Computed values

crystal	symmetry	case	theory	result
HfZrS2O2	Cmmm	-	SevenNet-0 (machine-learned potential)	shear modulus (VRH average) 49.62 GPa; VRH Young's modulus 131.8 GPa; max. Γ phonon freq. (computed cell) 606.5 cm^-1; ν_VRH 0.328; longitudinal wave velocity of the polycrystalline aggregate 5.750 km s⁻¹; S-wave velocity of the polycrystalline material 2.908 km s⁻¹
SrZn₂Sb₂	P3̄m1	neutral vacant Sr site (Va_Sr), 30-atom supercell	GGA-PBEsol	mean outward displacement of first-shell atoms from the defect site -0.113 Å; maximum host-atom displacement 0.115 Å